Calculated properties

CCSD(T)//ωB97X-D3(BJ) gives dissociative electron ionisation of isolated Cr(C₆H₆) (products: Cr, C₆H₆⁺, 2 e⁻) (remark: not checked against measurements) a thermochemical threshold at 0 K of 9.54 eV.
harmonic transition-state theory on optB88-vdW//rev-vdW-DF2 gives the reaction Ir(MeCp)(cod)* → Ir(cyclo[CCH2CH2CHCHCH2CH2CH])(MeCp)* + H* on Ir(111) precovered with 3.7 NH per nm² (1.61 nm² cell, cod: 1,5-cyclooctadiene) (remark: the same calculation in rev-vdW-DF2 missed its lab check on clean surfaces' barriers; the layer has a lower arrangement that the search missed; the search may have missed a lower arrangement of the layer; may be too fast, as any rise to the separated fragments isn't counted) a decadic logarithm of the forward rate coefficient in s⁻¹ at 200 °C of 2.2, a decadic logarithm of the forward rate coefficient in s⁻¹ at 300 °C of 4.0 and a decadic logarithm of the forward rate coefficient in s⁻¹ at 400 °C of 5.4.
r2SCAN+rVV10 predicts that one Mn atom on free-standing monolayer 1H-MoSe2 with two neighbouring empty Se columns (at its deepest site) has a vertical distance from the sheet midplane of 1.82 angstrom, a q_Bader(Mn) of 0.88 e, a m_Hirshfeld(Mn) of 4.22 μ_B, a total spin moment of the cell of 5 μ_B, a d_min(Mn–Se) of 2.49 angstrom and a d_min(Mn–Mo) of 2.68 angstrom.
HSE06 on r2SCAN geometries predicts that an H atom (neighbours In at 1.88 Å (which has 4 O), In at 2.01 Å (5 O), In at 2.15 Å (5 O); nearest O at 2.45 and 2.54 Å) at an O vacancy with one H 3.5 Å away (charge 0; as H on metal; the missing O was bonded to 3 In; the metals nearest to the vacant site are In at 2.0 Å, In at 2.3 Å, In at 2.5 Å, In at 2.8 Å and Zn at 3.4 Å) in amorphous In-Ga-Zn oxide (In:Ga:Zn = 5:1:6) (remark: not checked against measurements; a learned potential made the glass; it may ionize in a larger cell; this form is never the stable one in HSE06) has a Fermi contact term of the ¹H hyperfine interaction of 18.7 MHz, a ¹H A-tensor principal value (smallest by absolute value) of 17.5 MHz, an intermediate-magnitude principal value of the ¹H hyperfine tensor of 17.8 MHz and a ¹H hyperfine coupling tensor principal component (largest in magnitude) of 20.8 MHz.
r²SCAN predicts that Cr segregated at the Σ3 (112)[1-10] symmetric tilt grain boundary in fcc Cu (in the boundary plane on an Cu site, 1 solute per 0.63 nm²) (remark: this method missed its lab check) has an E_seg vs. substitutional solute in bulk Cu (E_seg < 0: segregation favored) of 0.02 eV.
HSE06 on r2SCAN geometries predicts that the F-43m InSb host with beryllium incorporated at 3.12% of the indium lattice positions (4.5×10²⁰ cm⁻³) (periodically arranged neutral impurities, cell dimensions from r2SCAN+rVV10 for the undoped crystal, no spin-orbit interaction) (remark: not checked against measurements) has a band velocity renormalization v/v_undoped at the Fermi surface (corrected for Brillouin-zone folding) of 0.98, a fraction of spectral weight remaining in the unfolded band at the Fermi surface (FS) of 98 %, a proportion of the band's wavefunction weight on Be sites at E = EF of 0.4 % and a fraction of the band on the replaced host atom prior to doping, at the Fermi surface of 0.6 %.
ωB97M-V//r2SCAN+rVV10 gives N₂O adsorbed at the bare (110) facet of GaAs (not dissociated, surface concentration 0.74E14 cm-2) (remark: the same calculation in r2SCAN+rVV10 missed its lab check; at best metastable, as a reacted form is lower in r2SCAN+rVV10) an E_slab+ads − E_slab − E_ads,free of -0.34 eV.
r2SCAN with a full core hole gives an O atom (of a hydroxyl; neighbours Ga at 1.88 Å (which has 4 O), In at 2.24 Å (6 O), Zn at 2.25 Å (5 O); H at 1.001 Å; 1.0 Å from the defect) at interstitial H (charge +1; as a hydroxyl; nearest metals Ga at 2.3 Å, Ga at 2.7 Å, Zn at 2.7 Å, In at 2.8 Å and Zn at 3.0 Å) in amorphous phase of InGaZnO₄ (270 K/ps quench) (1 eV broadening applied, energy calibrant: measured ZnO peak) (remark: not checked against measurements; a learned potential made the glass) a maximum cross-section σ_max of the 1st of 3 O K-edge absorption peaks of 0.94 Mb, a X-ray absorption cross-section σ at the 2nd of 3 O K-edge peaks of 1.64 Mb and a σ_abs at the 3rd of 3 O K-edge peaks of 0.83 Mb.